Computed values

We ran HSE06+SOC on p-type carriers in BaAg2O4 in I41/a (remark: The holes are so heavy that they may hop rather than move in bands, which the calculation assumes) and found that its S at carrier concentration 1e+18 cm⁻³ and T = 900 K is 899 μV/K, its S at carrier concentration 1e+19 cm⁻³ and T = 900 K is 700 μV/K, its S at carrier concentration 1e+20 cm⁻³ and T = 900 K is 502 μV/K and its S at carrier concentration 1e+21 cm⁻³ and T = 900 K is 304 μV/K. We ran HSE06+SOC on electron transport in double perovskite LiLa2TaO6 and found that its S at carrier concentration 1e+18 cm⁻³ and T = 900 K is -753 μV/K, its S at carrier concentration 1e+19 cm⁻³ and T = 900 K is -555 μV/K, its S at carrier concentration 1e+20 cm⁻³ and T = 900 K is -358 μV/K and its S at carrier concentration 1e+21 cm⁻³ and T = 900 K is -169 μV/K. We ran HSE06+SOC on electrons in perovskite SrTaO2N in I4/mcm and found that its S at carrier concentration 1e+18 cm⁻³ and T = 900 K is -691 μV/K, its S at carrier concentration 1e+19 cm⁻³ and T = 900 K is -493 μV/K, its S at carrier concentration 1e+20 cm⁻³ and T = 900 K is -298 μV/K and its S at carrier concentration 1e+21 cm⁻³ and T = 900 K is -122 μV/K. When electron transport in NaTa3N5 in Cmcm is calculated with r2SCAN+SOC (remark: The undoped crystal's own electrons and holes change the coefficient by 10 μV/K or more up to 10²¹ per cm³ at 300 K, up to 10²¹ at 600 K and up to 10²¹ at 900 K, and the second set's often at heavier doping and lower temperature too. Those values, of which some even have their sign reversed, hang on the overlap, and on giving electrons and holes the same relaxation time. r2SCAN can close a real gap. HSE06 gives these bands no gap), the S at carrier concentration 1e+20 cm⁻³ and T = 900 K is 9 μV/K. When electron transport in Sr2InTaO6 in I4/m is calculated with HSE06+SOC, the S at carrier concentration 1e+18 cm⁻³ and T = 900 K is -700 μV/K, the S at carrier concentration 1e+19 cm⁻³ and T = 900 K is -502 μV/K, the S at carrier concentration 1e+20 cm⁻³ and T = 900 K is -309 μV/K and the S at carrier concentration 1e+21 cm⁻³ and T = 900 K is -150 μV/K. When p-type carriers in α-KB3H8 is calculated with HSE06+SOC, the S at carrier concentration 1e+18 cm⁻³ and T = 900 K is 855 μV/K, the S at carrier concentration 1e+19 cm⁻³ and T = 900 K is 657 μV/K, the S at carrier concentration 1e+20 cm⁻³ and T = 900 K is 458 μV/K and the S at carrier concentration 1e+21 cm⁻³ and T = 900 K is 260 μV/K. When electron transport in TiPtSi in F-43m is calculated with HSE06+SOC, the S at carrier concentration 1e+18 cm⁻³ and T = 900 K is -734 μV/K, the S at carrier concentration 1e+19 cm⁻³ and T = 900 K is -537 μV/K, the S at carrier concentration 1e+20 cm⁻³ and T = 900 K is -344 μV/K and the S at carrier concentration 1e+21 cm⁻³ and T = 900 K is -188 μV/K. We ran HSE06+SOC on p-type carriers in LaAgTiO4 in P4/nmm and found that its S at carrier concentration 1e+18 cm⁻³ and T = 900 K is 840 μV/K, its S at carrier concentration 1e+19 cm⁻³ and T = 900 K is 642 μV/K, its S at carrier concentration 1e+20 cm⁻³ and T = 900 K is 444 μV/K and its S at carrier concentration 1e+21 cm⁻³ and T = 900 K is 251 μV/K. When p-type carriers in InS in P-6m2 is calculated with r2SCAN+SOC, the S at carrier concentration 1e+21 cm⁻³ and T = 900 K is 70 μV/K. We ran HSE06+SOC on p-type carriers in ZnV2O2F8 in P-1 (remark: The holes are so heavy that they may hop rather than move in bands, which the calculation assumes) and found that its S at carrier concentration 1e+18 cm⁻³ and T = 900 K is 900 μV/K, its S at carrier concentration 1e+19 cm⁻³ and T = 900 K is 702 μV/K, its S at carrier concentration 1e+20 cm⁻³ and T = 900 K is 504 μV/K and its S at carrier concentration 1e+21 cm⁻³ and T = 900 K is 305 μV/K. We ran HSE06+SOC on electrons in Ba3ScTe5 in P63/mcm and found that its S at carrier concentration 1e+21 cm⁻³ and T = 900 K is 9 μV/K. When p-type carriers in SrNiF6 in R-3m is calculated with HSE06+SOC, the S at carrier concentration 1e+18 cm⁻³ and T = 900 K is 825 μV/K, the S at carrier concentration 1e+19 cm⁻³ and T = 900 K is 626 μV/K, the S at carrier concentration 1e+20 cm⁻³ and T = 900 K is 429 μV/K and the S at carrier concentration 1e+21 cm⁻³ and T = 900 K is 238 μV/K. We ran r2SCAN+SOC on holes in AsTeSe3 in P21/m (remark: The undoped crystal's own electrons and holes change the coefficient by 10 μV/K or more up to 10²¹ per cm³ at 300 K, up to 10²¹ at 600 K and up to 10²¹ at 900 K, and the second set's often at heavier doping and lower temperature too. Those values hang on the overlap, and on giving electrons and holes the same relaxation time. r2SCAN can close a real gap. HSE06 gives these bands no gap) and found that its S at carrier concentration 1e+21 cm⁻³ and T = 900 K is 0 μV/K. We ran HSE06+SOC on p-type carriers in Ruddlesden–Popper Ba3Sn2O7 and found that its S at carrier concentration 1e+18 cm⁻³ and T = 900 K is 859 μV/K, its S at carrier concentration 1e+19 cm⁻³ and T = 900 K is 661 μV/K, its S at carrier concentration 1e+20 cm⁻³ and T = 900 K is 463 μV/K and its S at carrier concentration 1e+21 cm⁻³ and T = 900 K is 267 μV/K. We ran HSE06+SOC on electron transport in monoclinic K2SnCl6 and found that its S at carrier concentration 1e+21 cm⁻³ and T = 900 K is -58 μV/K. When p-type carriers in NbNiTe5 in Cmcm is calculated with HSE06+SOC, the S at carrier concentration 1e+18 cm⁻³ and T = 900 K is -2 μV/K, the S at carrier concentration 1e+19 cm⁻³ and T = 900 K is -2 μV/K, the S at carrier concentration 1e+20 cm⁻³ and T = 900 K is -2 μV/K and the S at carrier concentration 1e+21 cm⁻³ and T = 900 K is -3 μV/K.